Calculations on the initial uptake of bis(ethylcyclopentadienyl)ruthenium after the inhibitor benzotriazole (100 Pa; a full layer wherever it stays) on clean TiN(100) vs. amorphous Si<sub>3</sub>N<sub>4</sub> (4.3 NH<sub>2</sub>/nm², 4.3 NH/nm²) (precursor pressure of 10 Pa) with transition-state theory on r2SCAN+rVV10 (no better than guessing on published processes) (remark: this method missed its lab check on sticking probabilities; first steps on ideal surfaces, not a film's selectivity; one patch of a glass that a learned potential made; the slab has a lower form; this approach missed its lab check on selectivity; uptake on Si3N4 may be too low; uptake on TiN(100) may be too low) yield a decades of uptake selectivity, TiN(100) over Si<sub>3</sub>N<sub>4</sub>, at 150 °C of 18.1, a decades of uptake selectivity, TiN(100) over Si<sub>3</sub>N<sub>4</sub>, at 250 °C of 14.7 and a decades of uptake selectivity, TiN(100) over Si<sub>3</sub>N<sub>4</sub>, at 350 °C of 12.5.